Crystal, Symmetry, experiment, Theory, Result
Y3TcO7, C222_1, -, r2SCAN, net magnetic moment μ 0.00 μB/atom
Co2MnAl, P4/mmm, -, r2SCAN, G-modulus 112 GPa; elastic modulus 276 GPa
Sc2ZrFe2Ru4Sb3, I4/mmm, -, PBEsol, E_form -0.46 eV/atom
LaMgSi2, Cmcm, -, r2SCAN, incompressibility 73 GPa
SrF2, P-62m, "SrF2 (cubic, Fm-3m): formation enthalpy -1217.1 kJ/mol, or -4.2048 eV/atom (298 K)", r2SCAN, E_form -4.21 eV/atom
NiMnF4, I41md, -, r2SCAN+U, incompressibility 109 GPa
Al2NbO5, Pnnm, -, r2SCAN, crystallographic density Dx 4.34 g cm⁻³; energy relative to competing phases 147 meV per atom; E_coh 6.45 eV/atom
TiGeNOF9, P213, -, r2SCAN, crystallographic density Dx 2.94 g cm⁻³; energy relative to competing phases -23 meV per atom; E_coh 4.33 eV/atom